DFT results

In2NCl (space group Pmn21) by LDA → average electron effective mass 0.33 m0
Pb2ZrHfO6 (space group I4/m) by mBJ → average electron effective mass 0.37 m0
Cd3Br2Cl4 (space group P-1) by LDA → average electron effective mass 0.29 m0
In8Se5S3 (space group Cm), sheet, 2 layers by PBE+D3(BJ) → average electron effective mass 0.18 m0
ordered Ba0.5Ca0.5H2GeO4 (space group I-4) by r2SCAN → average electron effective mass 0.43 m0
ZrSn3Se8 (space group P-3m1), free-standing 2D crystal, 1-layer slab by r²SCAN+D3(BJ) → average electron effective mass 0.31 m0
CsO (space group Immm) by r2SCAN → average electron effective mass 0.59 m0
Mg3NP (space group Pnma) by PBE → average electron effective mass 0.28 m0
Na3Y3Se2S4 (space group P-1) by r2SCAN (remark: doubtful) → average electron effective mass 0.55 m0
ordered In0.8Al0.2P0.4As0.6 (space group I-4m2) by PBE+D3 → average electron effective mass 0.04 m0
MgCdAl2In2S8 (space group Imm2) by r2SCAN → average electron effective mass 0.42 m0
CaPbTi2O5S (space group Amm2) by PBE (remark: doubtful) → average electron effective mass 1.00 m0
Ge2SSe (space group P21/m) by SCAN → average electron effective mass 0.26 m0
K3NaSe2 (space group P-4m2) by LDA → average electron effective mass 0.28 m0
ordered CdSe0.8Te0.1S0.1 (space group C222) by r2SCAN → average electron effective mass 0.09 m0
ordered MoTe0.25S0.75Se, free-standing 2D crystal by GLLB-SC → average electron effective mass 0.50 m0
ordered In0.5Ga0.5AlO3 (space group Cm) by PBE → average electron effective mass 0.29 m0
CdZnGeO4 (space group Pmma) by PBEsol → average electron effective mass 0.16 m0
BiSb3S2Te4 (space group Cm) by PBE → average electron effective mass 0.14 m0
Ga6TeS2Se3 (space group P321) by PBE+D3(BJ) → average electron effective mass 0.13 m0
BN (space group Fmm2), sheet, 2 layers by rev-vdW-DF2 → average electron effective mass 0.45 m0
Pb4HfTiSn2O12 (space group I4mm) by PBEsol → average electron effective mass 0.38 m0
orthorhombic GeS (space group Pnma), sheet, 1 layer by rVV10 (remark: doubtful) → average electron effective mass 0.27 m0
HfPtSSe3 (space group Cm) by r2SCAN → average electron effective mass 0.47 m0
Na3LiNb4O12 (space group C2) by r2SCAN → average electron effective mass 3.04 m0
HfZrTiSnS8, free-standing 2D crystal by vdW-DF-C09 → average electron effective mass 0.38 m0
Y2VPO8 (space group I-4m2) by PBEsol → average electron effective mass 1.76 m0
SrPbHfTiO6 (space group Pmmm) by r²SCAN+rVV10 → average electron effective mass 0.80 m0
Cd5HgS3Se3 (space group Pm) by revPBE+D3(BJ) → average electron effective mass 0.08 m0
InAlCTe (space group R3m) by revTPSS → average electron effective mass 0.07 m0
TiSn3O8 (space group P3m1) by r2SCAN → average electron effective mass 0.54 m0
Sn2GeZnO4 (space group Pm) by optB88-vdW → average electron effective mass 0.57 m0